Formula; Symmetry; Case; Functional; Result
YBr3; R-3, No. 148; for T = 300 K; r²SCAN+rVV10; "median speed of heat-carrying phonons along the lowest-κ direction 0.95 km/s; median relaxation time of heat-carrying phonons along the lowest-κ direction 11 ps"
LuOI; P4/nmm, No. 129; for T = 300 K; r²SCAN+rVV10; "median speed of heat-carrying phonons along the lowest-κ direction 1.2 km/s; median relaxation time of heat-carrying phonons along the lowest-κ direction 41 ps"
Al4B6O15; R3; at 600 K; r2SCAN; "v_median of heat carriers along the axis of largest κ 4.0 km/s; κ-weighted median phonon lifetime for transport along the most conductive direction 5.0 ps"
ZrS2; R-3m; at 300 K; r²SCAN+rVV10; "v_median of heat carriers along the axis of largest κ 3.2 km/s; κ-weighted median phonon lifetime for transport along the most conductive direction 15 ps"